{"compound": "α-Ta2C", "space_group": "P-3m1", "system": "-1.2% isotropic strain within the (0001) plane", "method": "PBEsol", "c-axis resistivity scaling figure of merit (ρ_0λ) [10⁻¹⁶ Ω m²]": 21.61, "elastic strain energy [meV/atom]": 7.419, "direction-averaged in-plane stress σ_ip (positive for tension) [GPa]": -7.281}
{"compound": "tetragonal YNi2B2C", "space_group": "I4/mmm", "system": "-2% isotropic strain within the (001) plane", "method": "r²SCAN", "c-axis resistivity scaling figure of merit (ρ_0λ) [10⁻¹⁶ Ω m²]": 9.094, "elastic strain energy [meV/atom]": 8.928, "direction-averaged in-plane stress σ_ip (positive for tension) [GPa]": -7.365}
{"compound": "tetragonal Ag2InSn", "space_group": "P4/mmm", "method": "PBEsol", "c-axis resistivity scaling figure of merit (ρ_0λ) [10⁻¹⁶ Ω m²]": 10.06}
{"compound": "trigonal AgCuSb2", "space_group": "P-3m1", "method": "r²SCAN", "remark": "doubtful", "c-axis resistivity scaling figure of merit (ρ_0λ) [10⁻¹⁶ Ω m²]": 12.43}
{"compound": "cubic ReO3", "system": "+2.4% isotropic strain within the (001) plane", "method": "rev-vdW-DF2", "c-axis resistivity scaling figure of merit (ρ_0λ) [10⁻¹⁶ Ω m²]": 13.62, "elastic strain energy [meV/atom]": 28.97, "direction-averaged in-plane stress σ_ip (positive for tension) [GPa]": 13.86}
{"compound": "tetragonal Zr2Ni", "space_group": "I4/mcm", "method": "PBEsol", "c-axis resistivity scaling figure of merit (ρ_0λ) [10⁻¹⁶ Ω m²]": 13.27}
{"compound": "tetragonal Ta2Si", "space_group": "I4/mcm", "system": "external pressure of 4 GPa", "method": "r²SCAN", "c-axis resistivity scaling figure of merit (ρ_0λ) [10⁻¹⁶ Ω m²]": 15.31}
{"compound": "AlB2-type TiB2", "space_group": "P6/mmm", "system": "at 4.5 GPa", "method": "r²SCAN", "c-axis resistivity scaling figure of merit (ρ_0λ) [10⁻¹⁶ Ω m²]": 27.45}
{"compound": "L12 Ni3Ge", "system": "uniaxial [111] strain of +2.4%", "method": "r²SCAN", "c-axis resistivity scaling figure of merit (ρ_0λ) [10⁻¹⁶ Ω m²]": 24.61, "elastic strain energy [meV/atom]": 5.746, "uniaxial stress (+ tensile, − compressive) [GPa]": 6.782}
{"compound": "hexagonal ReC2", "space_group": "P63/mmc", "method": "PBEsol", "c-axis resistivity scaling figure of merit (ρ_0λ) [10⁻¹⁶ Ω m²]": 6.560}
{"compound": "cubic Laves phase HfW2", "system": "uniaxial strain ∥ [111]: +1%, transverse dimensions constant", "method": "PBEsol", "c-axis resistivity scaling figure of merit (ρ_0λ) [10⁻¹⁶ Ω m²]": 15.07, "elastic strain energy [meV/atom]": 2.040, "uniaxial stress (+ tensile, − compressive) [GPa]": 3.655}
{"compound": "delta-Al3Ni2", "system": "uniaxial [0001] strain of +2%", "method": "PBEsol", "c-axis resistivity scaling figure of merit (ρ_0λ) [10⁻¹⁶ Ω m²]": 19.63, "uniaxial stress (+ tensile, − compressive) [GPa]": 5.398}
{"compound": "hcp Re", "space_group": "P63/mmc", "method": "r²SCAN", "c-axis resistivity scaling figure of merit (ρ_0λ) [10⁻¹⁶ Ω m²]": 4.577}
{"compound": "tetragonal LaIrSi3", "space_group": "I4mm", "method": "PBEsol", "c-axis resistivity scaling figure of merit (ρ_0λ) [10⁻¹⁶ Ω m²]": 18.93}
{"compound": "rutile-type IrO2", "method": "PBEsol", "c-axis resistivity scaling figure of merit (ρ_0λ) [10⁻¹⁶ Ω m²]": 15.54}
{"compound": "tetragonal TiMoN", "space_group": "I41md", "system": "same cell size and shape as TiMoC", "method": "r²SCAN", "c-axis resistivity scaling figure of merit (ρ_0λ) [10⁻¹⁶ Ω m²]": 16.27}
{"compound": "hexagonal WC", "space_group": "P-6m2", "system": "at 7.5 GPa", "method": "PBEsol", "c-axis resistivity scaling figure of merit (ρ_0λ) [10⁻¹⁶ Ω m²]": 27.12}
{"compound": "tetragonal WMoGe4", "space_group": "P4/mmm", "method": "PBEsol", "c-axis resistivity scaling figure of merit (ρ_0λ) [10⁻¹⁶ Ω m²]": 21.18}
{"compound": "tetragonal CaNi2P2", "space_group": "I4/mmm", "method": "PBEsol", "c-axis resistivity scaling figure of merit (ρ_0λ) [10⁻¹⁶ Ω m²]": 9.865}
{"compound": "MgCNi3", "space_group": "Pm-3m", "system": "-1.2% biaxial strain in the (001) plane", "method": "PBEsol", "c-axis resistivity scaling figure of merit (ρ_0λ) [10⁻¹⁶ Ω m²]": 10.78, "elastic strain energy [meV/atom]": 3.843, "direction-averaged in-plane stress σ_ip (positive for tension) [GPa]": -4.986}
{"compound": "hexagonal ZrWC2", "space_group": "P-6m2", "method": "r²SCAN", "c-axis resistivity scaling figure of merit (ρ_0λ) [10⁻¹⁶ Ω m²]": 16.74}
{"compound": "tetragonal TiCd", "space_group": "P4/nmm", "method": "r²SCAN", "c-axis resistivity scaling figure of merit (ρ_0λ) [10⁻¹⁶ Ω m²]": 21.20}
{"compound": "Ag2Cd", "space_group": "R-3m", "system": "on the lattice of Ag2In", "method": "r²SCAN", "c-axis resistivity scaling figure of merit (ρ_0λ) [10⁻¹⁶ Ω m²]": 9.556}
{"compound": "hexagonal Be", "space_group": "P63/mmc", "method": "PBE+D3", "c-axis resistivity scaling figure of merit (ρ_0λ) [10⁻¹⁶ Ω m²]": 25.27}